First-principles data

- low-density non-crystalline InGaZnO4 (mass density 5.24 g/cm³), H atom (neighbours Ga at 1.60 Å (which has 3 O), Zn at 1.90 Å (4 O); nearest O at 2.56 and 2.68 Å) at an O vacancy holding one H (charge +1; as H on metal; the missing O was bonded to 2 In, 1 Ga and 1 Zn; nearest metals Ga at 1.8 Å, Zn at 2.0 Å, In at 2.5 Å, In at 3.1 Å and In at 3.7 Å): LAK on r2SCAN geometries (remark: such values missed their lab check, which had only other elements; a learned potential made the glass) C_Q(²H) 0.085 MHz, asymmetry parameter of the nuclear quadrupole interaction 0.04